Simulation summary

According to transition-state theory on ωB97M-V//r2SCAN+rVV10, the reaction O-[C3H9Si]* + Hf(MeCp)2Me(OMe) → O-Hf(MeCp)2(OMe)* + [C3H9Si]Me (Hf(MeCp)2Me(OMe) = methoxo(methyl)bis(methylcyclopentadienyl)hafnium) at a full inhibitor layer of (dimethylamino)trimethylsilane (bound by SiMe3(NMe2) + H* → SiC3H9* + C2H7N; 2.8 per nm²) on amorphous SiO2 with 4.1 OH/nm² (1.45 nm² cell, gas at 10 Pa) (remark: not checked against measurements; from a constrained structure, not a true saddle; one patch of a glass that a learned potential made; the final products' energy is unknown; the slab has a lower form; with estimated vibrations) has a log10(r_net / s⁻¹) per site at 150 °C, competing reactions neglected of -37.5, a log10(r_net / s⁻¹) per site at 250 °C, competing reactions neglected of -31.1 and a log10(r_net / s⁻¹) per site at 350 °C, competing reactions neglected of -26.7. At the transition-state theory on r2SCAN+rVV10 level, the reaction N-[C4H8O]* + Hf(MeCp)2Me(OMe) → N-Hf(MeCp)2(OMe)* + [C4H8O]Me* (Hf(MeCp)2Me(OMe) = methoxo(methyl)bis(methylcyclopentadienyl)hafnium) at a full inhibitor layer of butanal (bound by butanal → C4H8O*; 0.9 per nm²) on a-Si3N4 with an areal density of 4.3 per nm² for NH2 and 4.3 per nm² for NH (1.16 nm² cell, gas at 10 Pa) (remark: not checked against measurements; a structure isn't fully relaxed; from a constrained structure, not a true saddle; its edge-sharing tetrahedra may be unusually reactive; one patch of a glass that a learned potential made; the final products' energy is unknown; the slab has a lower form; with estimated vibrations) shows a log10(r_net / s⁻¹) per site at 150 °C, competing reactions neglected of -45.7, a log10(r_net / s⁻¹) per site at 250 °C, competing reactions neglected of -37.8 and a log10(r_net / s⁻¹) per site at 350 °C, competing reactions neglected of -32.4. At the transition-state theory on optB88-vdW//r2SCAN+rVV10 level, the reaction C6H6N* + H* → aniline at a full inhibitor layer of aniline (bound by aniline + OH* → C6H6N* + H2O; 4.5 per nm²) on amorphous Al2O3 with 7.2 OH per nm² (1.11 nm² cell) (remark: r2SCAN+rVV10 missed its lab check on layers' densities and losses; one patch of a glass that a learned potential made; the loss may only thin the layer; the slab has a lower form) shows a log10(r_net / s⁻¹) per site at 150 °C, competing reactions neglected of -1.5, a log10(r_net / s⁻¹) per site at 250 °C, competing reactions neglected of 2.4, a log10(r_net / s⁻¹) per site at 350 °C, competing reactions neglected of 5.0 and a log10(r_net / s⁻¹) per site at 450 °C, competing reactions neglected of 6.9. At the transition-state theory on rev-vdW-DF2//r2SCAN+rVV10 level, the reaction RuO4 → RuO3* + O* at a full inhibitor layer of HCOOH (bound by HCOOH → CHO2* + ½ H2; 7.6 per nm²), less one molecule per cell, on clean Ru(0001) surface (1.57 nm² cell, gas at 10 Pa) (remark: not checked against measurements; its electronic state is in doubt; the inhibitors move aside, over an unknown barrier; the product can fall back, so it assumes a further step that takes 1 s; with estimated vibrations) shows a log10(r_net / s⁻¹) per site at 150 °C, competing reactions neglected of -5.4, a log10(r_net / s⁻¹) per site at 250 °C, competing reactions neglected of -4.3 and a log10(r_net / s⁻¹) per site at 350 °C, competing reactions neglected of -3.5. According to transition-state theory on optB88-vdW//r2SCAN+rVV10, the reaction Ru(tmm)(CO)3 → C7H5O3Ru* + H* (by C-H scission; Ru(tmm)(CO)3 = tricarbonyl(trimethylenemethane)ruthenium) at a full inhibitor layer of 3-hexyne (bound by hexyne → C6H9* + ½ H2; 3.3 per nm²), less one molecule per cell, on bare Mo(110) (1.54 nm² cell, gas at 10 Pa) (remark: not checked against measurements; an unconfirmed saddle; assumes that the H is carried off; with estimated vibrations) has a log10(r_net / s⁻¹) per site at 150 °C, competing reactions neglected of -0.6, a log10(r_net / s⁻¹) per site at 250 °C, competing reactions neglected of 0.4 and a log10(r_net / s⁻¹) per site at 350 °C, competing reactions neglected of -0.1. At the transition-state theory on rev-vdW-DF2//r2SCAN+rVV10 level, the reaction HfCp(NMe2)3 → C11H22HfN3* + H* (by C-H scission; HfCp(NMe2)3 = (cyclopentadienyl)tris(dimethylamido)hafnium) at a full inhibitor layer of pyridine (bound by pyridine → C5H4N* + ½ H2; 4.7 per nm²), less one molecule per cell, on clean W(110) surface (1.48 nm² cell, gas at 10 Pa) (remark: not checked against measurements; a product has no bond to the surface, and might desorb; assumes that the H is carried off; the inhibitors move aside, over an unknown barrier; with estimated vibrations) shows a log10(r_net / s⁻¹) per site at 150 °C, competing reactions neglected of -11.5, a log10(r_net / s⁻¹) per site at 250 °C, competing reactions neglected of -10.7 and a log10(r_net / s⁻¹) per site at 350 °C, competing reactions neglected of -10.1. According to transition-state theory on rev-vdW-DF2//r2SCAN+rVV10, the reaction O-H* + Hf(NEtMe)4 → O-Hf(NEtMe)3* + HNEtMe (Hf(NEtMe)4 = tetrakis(ethylmethylamido)hafnium) at a full inhibitor layer of bis(dimethylamino)dimethylsilane (bound by SiMe2(NMe2)2 + H* → SiC4H12N* + C2H7N; 1.7 per nm²), less one molecule per cell, on amorphous HfO2 with 6.7 OH per nm² (1.19 nm² cell, gas at 10 Pa) (remark: not checked against measurements; crowded by its periodic images; one patch of a glass that a learned potential made; other bonds change too; with estimated vibrations) has a log10(r_net / s⁻¹) per site at 150 °C, competing reactions neglected of 4.1, a log10(r_net / s⁻¹) per site at 250 °C, competing reactions neglected of 2.8 and a log10(r_net / s⁻¹) per site at 350 °C, competing reactions neglected of 1.2. At the transition-state theory on optB88-vdW//r2SCAN+rVV10 level, the reaction Mo(NtBu)2(NMe2)2 → Mo(NtBu)2(NMe2)* + NMe2* (Mo(NtBu)2(NMe2)2 = bis(tert-butylimido)bis(dimethylamido)molybdenum) at a full inhibitor layer of aniline (bound by aniline → C6H6N* + ½ H2; 4.5 per nm²), less one molecule per cell, on TiN(100) (clean surface) (1.78 nm² cell, gas at 10 Pa) (remark: not checked against measurements; a higher saddle may lie on the way; from a constrained structure, not a true saddle; other bonds change too; the inhibitors move aside, over an unknown barrier; with estimated vibrations) shows a log10(r_net / s⁻¹) per site at 150 °C, competing reactions neglected of -33.0, a log10(r_net / s⁻¹) per site at 250 °C, competing reactions neglected of -28.1 and a log10(r_net / s⁻¹) per site at 350 °C, competing reactions neglected of -24.8.